DFT results

optB88-vdW//rev-vdW-DF2 run on reaction ScCp2Cl* + H* → ScCpCl* + CpH* on Al/Sc-terminated Al3Sc(111) (remark: the same calculation in rev-vdW-DF2 missed its lab check; DFT didn't follow the whole path; an earlier saddle may be higher) finished: E_a relative to separately adsorbed reactants = 0.79 eV
r2SCAN+rVV10 run on short-circuited W(110)/wurtzite AlN(0001)/W(110) capacitor, 6 cation planes thick, bcc W strained to fit the film, abrupt single-domain model, planes counted from the interface that the polarization points away from (remark: not checked against measurements) finished: mean cation Bader charge q_Bader in cation plane 1 = 2.39 e, mean cation Bader charge q_Bader in cation plane 2 = 2.39 e, mean cation Bader charge q_Bader in cation plane 3 = 2.39 e, mean cation Bader charge q_Bader in cation plane 4 = 2.39 e, mean cation Bader charge q_Bader in cation plane 5 = 2.39 e, mean cation Bader charge q_Bader in cation plane 6 = 2.20 e
HISS run on α-quartz SiO2 (P3_221, #154), hydrogen–gallium complex (H(i)–Ga(Si)), spin magnetic moments of 1 and 0 μB in charge states -1 and -2, respectively, metastable in charge state -1 (remark: one charge is never the lowest (negative U); the pair isn't bound at some charges; one vibration describes it poorly; such values missed their lab check) finished: Huang–Rhys factor S for relaxation in charge state -1 from the geometry of charge state -2 = 73, ħω_eff, charge state q = -1, along the -1/-2 configuration coordinate = 34 meV, Huang–Rhys factor S for relaxation in charge state -2 from the geometry of charge state -1 = 42, ħω_eff, charge state q = -2, along the -1/-2 configuration coordinate = 60 meV, spectral width of the emission at T = 0 K (h⁺ capture, initial q = -2) = 0.73 eV
rev-vdW-DF2//r2SCAN+rVV10 run on a-TiO2 (4.1 OH/nm²), reaction OH* + AcOH → OAc* + H2O (AcOH = acetic acid), in-plane cell area 1.46 nm² (remark: not checked against measurements; one patch of a glass that a learned potential made) finished: energy of the adsorbed products relative to the separated reactants = -1.03 eV, reaction energy including product desorption, relative to the separated reactants = -0.63 eV, product desorption energy = 0.40 eV
rev-vdW-DF2 run on Al/Ru-terminated RuAl(110) with one Ru atom in the outermost plane replaced by C, off-site relaxation of C (remark: this method missed its lab check on pure metals) finished: E_sub (C from CH4(g) − 2 H2(g), Ru to Ru(s)) = 2.17 eV, segregation energy E_seg with respect to the same type of site at a depth of 4.2 Å (negative if this site is favoured) = -1.73 eV
scalar-relativistic MP2 run on an isolated pair of neutral Sc and Pb atoms, lowest electronic state found, head-on collision, by centre-of-mass energy (remark: not checked against measurements; lacks spin-orbit coupling, which matters here) finished: internuclear separation at closest approach for E = 1 eV = 2.153 Å, internuclear separation at closest approach for E = 3 eV = 1.961 Å, internuclear separation at closest approach for E = 10 eV = 1.734 Å, internuclear separation at closest approach for E = 30 eV = 1.477 Å, internuclear separation at closest approach for E = 100 eV = 1.166 Å
optB88-vdW//r2SCAN+rVV10 run on bare W(110) surface, reaction Si2Cl6 → Si2Cl5* + Cl*, in-plane cell area 1.13 nm² (remark: not checked against measurements) finished: energy of the adsorbed products relative to the separated reactants = -3.51 eV
rev-vdW-DF2 run on the reaction acac* → CH3CCHC(CH3)O* + O* on Al/Rh-terminated RhAl(110), acac: acetylacetonate (remark: this method missed its lab check) finished: activation energy from the adsorbed reactant = 0.39 eV
rev-vdW-DF2 run on Si(001)-2×1 with all other surface sites capped by H, band of the wag of SiH2 bonded to Cl and Sn (one mode per cell) at the reacting site after the step SiH2Cl2(g) → SiH2Cl* + Cl* (at the two atoms of one dimer (bare Si and bare Sn)), 2.4 nm² per periodic cell (remark: not checked against measurements; the product may have lower forms) finished: IR intensity per cell with the field normal to the surface = 130 km/mol
DFT (LDA) run on ZrO2:Al (Pca2₁, 6.25% cation-site substitution, 1.56% of O sites vacant for charge balance), biaxially strained (+1%) (001) film, one Zr30Al2O63 special quasi-random supercell, monodomain state, direction 1 the long axis and direction 3 the polar axis, with P measured from fluorite (remark: not checked against measurements) finished: piezoelectric coefficient e33 = -1.93 C/m2, piezoelectric coefficient e31 = -1.21 C/m2, piezoelectric coefficient e32 = -2.01 C/m2, piezoelectric coefficient e15 = -0.23 C/m2, piezoelectric coefficient e24 = 1.08 C/m2
optB88-vdW//rev-vdW-DF2 run on splitting of CCHCHCHC* into CHCHC* and CHC* on the Al3Ti(110) surface with aluminum as the outermost layer (remark: the same calculation in rev-vdW-DF2 missed its lab check) finished: activation energy from the adsorbed reactant = 1.16 eV
r2SCAN on HSE06 geometries run on HfSiO4 (I41/amd), F on O's site, charge 0, spin 1/2, about Cs symmetry, nucleus: O with 1 Si at 1.62 Å and 2 Hf at 2.10 to 2.30 Å, 1.62 Å from the atom with the most spin, mean of 2 alike (remark: this charge is never the stable one; in a test radical the isotropic part was over 25% off the all-electron value) finished: isotropic part of the ¹⁷O hyperfine tensor = -40.7 MHz, uniaxial hyperfine constant b of the oxygen-17 nucleus (A∥ = a + 2b) = -8.36 MHz
r2SCAN+rVV10 run on InF3(01-12), top In atom (originally bonded to 6 F) carrying 1 H (the surface has 1 F fewer), 1.17 nm² cell (remark: a state may be metastable) finished: q_Bader(In) = 2.10 e, outward displacement of the In atom = -0.04 Å, shortest In–surface bond length = 2.07 Å, remaining surface coordination of the In atom, ligands excluded = 5
r2SCAN-D4//ωB97X-D3(BJ) run on gaseous WCl5(SMe2)⁻, triplet, anion of: pentachloro(dimethyl sulfide)tungsten (remark: the singlet is spin-contaminated, so the true gap is probably about twice this) finished: S–T gap E_singlet − E_triplet (without ZPVE) = 0.31 eV
DFT (r2SCAN) run on amorphous In-Ga oxide (In:Ga = 1:2), O atom (bonded to 1 In and 2 Ga; 1.92 Å from the defect) at interstitial H (charge -1; as a hydroxyl; nearest metals Ga at 2.5 Å, In at 2.6 Å, Ga at 2.6 Å, In at 2.8 Å and Ga at 2.9 Å) (remark: not checked against measurements; a learned potential made the glass; metals trap two of the electrons, and in HSE06 such forms are almost never as stable as charge +1; includes a lasting rearrangement of the glass; without the cell's charged background, about 0.2 eV higher per unit of positive charge; with the core hole its sign may differ) finished: initial-state O 1s core-level binding energy shift relative to the O average in the defect-free film = -0.19 eV, initial-state chemical shift of the O 1s XPS binding energy from the same atom's defect-free value = 0.20 eV
DFT (r2SCAN) run on ZrO2:Y (Pca2₁, 12.5% cation-site substitution, 3.12% of O sites vacant for charge balance), zero external stress, one Zr28Y4O62 SQS supercell, one domain, index 1 for the long axis and 3 for the polar axis, pointing along P relative to fluorite (remark: not checked against measurements; a more distorted form of the stress-free polar phase is lower) finished: piezoelectric coefficient d33 = -1.2 pm/V, piezoelectric coefficient d31 = -0.2 pm/V, piezoelectric coefficient d32 = -2.8 pm/V, piezoelectric coefficient d15 = -0.3 pm/V, piezoelectric coefficient d24 = 11.0 pm/V, d33,f of a substrate-clamped film along the c axis = -2.22 pm/V
DFT (r2SCAN) run on β-phase Ga2O3 (C2/m) at a doping level of 1.6×10²¹ cm⁻³ (H substituting for 2.78% of the O atoms), charge-neutral periodic doping, site bonded to 3 gallium atoms (1 tetrahedral), cell fixed to the undoped r2SCAN lattice, dopant site symmetry m, no spin-orbit interaction (remark: not checked against measurements; another form is close in energy, and other methods may prefer it) finished: cell volume times rms matrix element of the dopant potential between conduction states separated by 0.67 Å⁻¹ and lying 1.21 eV from the band edge = 160 eV Å³
PBEsol on HSE06 geometries run on hexagonal GaN, magnesium incorporated on the gallium sublattice, charge 0, spin 1/2, about C1 symmetry, nucleus: Ga with 4 N at 1.94 to 1.95 Å, 4.85 Å from the atom with the most spin (remark: may not be the lowest state of this charge; the cell is far too small for this state; not a gapped ground state in this method) finished: ⁶⁹Ga quadrupolar coupling constant C_Q = 2.43 MHz, atomic spin population (Voronoi partitioning) = 0.000 electrons
scalar-relativistic LDA run on neutral Mn atom interacting with a neutral Kr atom in vacuum, lowest state found, referenced to the free atoms (remark: not checked against measurements) finished: interaction potential at an internuclear distance of 0.25 Å = 9348.0 eV, interaction potential at an internuclear distance of 0.3 Å = 6152.3 eV, interaction potential at an internuclear distance of 0.35 Å = 4173.0 eV, interaction potential at an internuclear distance of 0.4 Å = 2842.7 eV, interaction potential at an internuclear distance of 0.45 Å = 2008.4 eV, interaction potential at an internuclear distance of 0.5 Å = 1469.0 eV
rev-vdW-DF2//r2SCAN+rVV10 run on O-covered Ge(100) at 12.5 O atoms/nm², starting from the clean p(2×2) buckled-dimer surface, reaction O(g) → O(surface), 1.28 nm² slab cell (remark: r2SCAN+rVV10 missed its lab check on metals; a rebuilt layer, which a real surface needn't reach) finished: mean energy of reaction for building up this coverage from zero = -5.72 eV
PW6B95-D3(BJ)//ωB97X-D3(BJ) run on gas-phase abstraction Cu(acac)2 + CH3 → Cu(CH3C(O)CHC(CH2)O)(acac) + CH4, acac: acetylacetonate (remark: the same calculation in ωB97M-V missed its lab check on transition metals' reaction enthalpies) finished: enthalpy change of the reaction at 298 K = -51.1 kJ/mol
CCSD(T)//ωB97X-D3(BJ) run on reaction AsHBr2(g) + e⁻ → AsBr2⁻(g) + H(g) (remark: not checked against measurements; a ground state's spin is unsure) finished: minimum energy thermochemically required for the reaction at 0 K = 0.81 eV
PBEsol on r2SCAN geometries run on TiN(111)/o-Hf0.5Zr0.5O2/TiN(111) capacitor with 5.6 excess O atoms/nm², interstitial C (1.4 Å outside the electrode's outer plane that the polarization points towards; nearest its centre are C at 0.0 Å, Ti at 2.1 Å and Hf at 2.1 Å) in a stack (remark: atoms' shifts narrowly missed their lab check; one small model of the interface; the oxide has a head-to-head domain wall; includes a wider rearrangement of the stack) finished: initial-state shift in the 1s binding energy of one oxygen atom caused by the defect centered 3.0 Å away = -0.21 eV, initial-state shift in the 1s binding energy of one nitrogen atom caused by the defect centered 3.0 Å away = -0.05 eV, defect-induced N 1s XPS binding energy shift in the initial-state approximation, averaged over 2 atoms located 3.1 Å from the center of the defect = -0.05 eV, initial-state shift in the 1s binding energy of one oxygen atom caused by the defect centered 3.1 Å away = -0.10 eV, defect-induced O 1s XPS binding energy shift in the initial-state approximation, averaged over 2 atoms located 3.2 Å from the center of the defect = -0.14 eV, initial-state shift in the 1s binding energy of one oxygen atom caused by the defect centered 3.3 Å away = -0.15 eV
DFT (r2SCAN) run on non-polar orthorhombic (Pbcn) HfO2 with Ba on 3.12% of the cation sites and compensating vacancies on 1.56% of the O sites, clamped to the polar phase's (001) plane at -1% biaxial strain, in its own lowest orientation, one quasi-random Hf31BaO63 cell (remark: not checked against measurements) finished: computed band gap E_g (counting any defect levels) = 4.52 eV